Task: estimate the r2SCAN result for Zr₃Si in P4₂/n (remark: metallic, and in good metals electrons carry most of the heat).
Answer: B/G 1.99, P-wave velocity VP 5.67 km s⁻¹, S-wave velocity VS 3.11 km s⁻¹, mean acoustic wave velocity 3.47 km s⁻¹, Debye temp. 376 K and minimum lattice thermal conductivity 0.88 W/(m·K)

Q: What does r2SCAN give for Sc8CO3N3 in R-3m (remark: metallic, and in good metals electrons carry most of the heat)?
A: The B/G is 1.42, the P-wave velocity VP is 8.91 km s⁻¹, the S-wave velocity VS is 5.37 km s⁻¹, the mean acoustic wave velocity is 5.94 km s⁻¹, the Debye temp. is 768 K and the minimum lattice thermal conductivity is 2.1 W/(m·K).

Task: estimate the r2SCAN result for BaZrV₂O₈ in P3̄m1.
Answer: B/G 2.36, P-wave velocity VP 5.38 km s⁻¹, S-wave velocity VS 2.80 km s⁻¹, mean acoustic wave velocity 3.13 km s⁻¹, Debye temp. 365 K and minimum lattice thermal conductivity 0.93 W/(m·K)

Task: estimate the r2SCAN+rVV10 result for Cs₂PSe₅ in P1̄.
Answer: B/G 1.99, P-wave velocity VP 2.37 km s⁻¹, S-wave velocity VS 1.30 km s⁻¹, mean acoustic wave velocity 1.45 km s⁻¹, Debye temp. 133 K and minimum lattice thermal conductivity 0.26 W/(m·K)

Q: What does r2SCAN give for Y₂TaIr₃ in P6₃/mmc (remark: metallic, and in good metals electrons carry most of the heat)?
A: The B/G is 2.62, the P-wave velocity VP is 4.54 km s⁻¹, the S-wave velocity VS is 2.29 km s⁻¹, the mean acoustic wave velocity is 2.56 km s⁻¹, the Debye temp. is 287 K and the minimum lattice thermal conductivity is 0.72 W/(m·K).

Q: What does r2SCAN give for TiPtCuIn in F4̄3m (remark: metallic, and in good metals electrons carry most of the heat)?
A: The B/G is 5.27, the P-wave velocity VP is 4.30 km s⁻¹, the S-wave velocity VS is 1.67 km s⁻¹, the mean acoustic wave velocity is 1.90 km s⁻¹, the Debye temp. is 225 K and the minimum lattice thermal conductivity is 0.68 W/(m·K).

Task: estimate the r2SCAN result for LaScGa₄ in P6/mmm (remark: metallic, and in good metals electrons carry most of the heat).
Answer: B/G 1.88, P-wave velocity VP 4.55 km s⁻¹, S-wave velocity VS 2.54 km s⁻¹, mean acoustic wave velocity 2.83 km s⁻¹, Debye temp. 309 K and minimum lattice thermal conductivity 0.72 W/(m·K)

Task: estimate the r2SCAN result for Ti₄GaCN₂ in P6₃/mmc (remark: metallic, and in good metals electrons carry most of the heat).
Answer: B/G 1.38, P-wave velocity VP 8.63 km s⁻¹, S-wave velocity VS 5.24 km s⁻¹, mean acoustic wave velocity 5.79 km s⁻¹, Debye temp. 766 K and minimum lattice thermal conductivity 2.1 W/(m·K)

Task: estimate the r2SCAN result for Zr₁₀Sn₃Sb₃ in P6̄2m (remark: metallic, and in good metals electrons carry most of the heat).
Answer: B/G 3.40, P-wave velocity VP 4.48 km s⁻¹, S-wave velocity VS 2.06 km s⁻¹, mean acoustic wave velocity 2.32 km s⁻¹, Debye temp. 244 K and minimum lattice thermal conductivity 0.60 W/(m·K)

Q: What does r2SCAN+U give for MoF₃ in R3̄c?
A: The B/G is 1.28, the P-wave velocity VP is 3.42 km s⁻¹, the S-wave velocity VS is 2.12 km s⁻¹, the mean acoustic wave velocity is 2.33 km s⁻¹, the Debye temp. is 287 K and the minimum lattice thermal conductivity is 0.73 W/(m·K).

Q: What does r2SCAN give for BiCu₃S₃ in P2₁2₁2₁?
A: The B/G is 2.98, the P-wave velocity VP is 3.17 km s⁻¹, the S-wave velocity VS is 1.53 km s⁻¹, the mean acoustic wave velocity is 1.72 km s⁻¹, the Debye temp. is 191 K and the minimum lattice thermal conductivity is 0.48 W/(m·K).

Task: estimate the r2SCAN+rVV10 result for CuMnP2S6 in C2.
Answer: B/G 1.83, P-wave velocity VP 4.25 km s⁻¹, S-wave velocity VS 2.39 km s⁻¹, mean acoustic wave velocity 2.66 km s⁻¹, Debye temp. 293 K and minimum lattice thermal conductivity 0.69 W/(m·K)

Task: estimate the r2SCAN result for LaPt₂Zn₄ in P4₂/mnm (remark: metallic, and in good metals electrons carry most of the heat).
Answer: B/G 4.14, P-wave velocity VP 3.74 km s⁻¹, S-wave velocity VS 1.60 km s⁻¹, mean acoustic wave velocity 1.81 km s⁻¹, Debye temp. 207 K and minimum lattice thermal conductivity 0.57 W/(m·K)

Task: estimate the r2SCAN result for Ca2SnN in Cmcm (remark: metallic, and in good metals electrons carry most of the heat).
Answer: B/G 1.60, P-wave velocity VP 4.97 km s⁻¹, S-wave velocity VS 2.90 km s⁻¹, mean acoustic wave velocity 3.22 km s⁻¹, Debye temp. 343 K and minimum lattice thermal conductivity 0.77 W/(m·K)

Q: What does r2SCAN give for La₂Ga₄O₉ in Pbam?
A: The B/G is 2.20, the P-wave velocity VP is 5.70 km s⁻¹, the S-wave velocity VS is 3.03 km s⁻¹, the mean acoustic wave velocity is 3.38 km s⁻¹, the Debye temp. is 427 K and the minimum lattice thermal conductivity is 1.2 W/(m·K).

Task: estimate the r2SCAN result for GeTa₃S₆ in P6₃/mcm (remark: metallic, and in good metals electrons carry most of the heat).
Answer: B/G 1.40, P-wave velocity VP 4.61 km s⁻¹, S-wave velocity VS 2.79 km s⁻¹, mean acoustic wave velocity 3.08 km s⁻¹, Debye temp. 340 K and minimum lattice thermal conductivity 0.78 W/(m·K)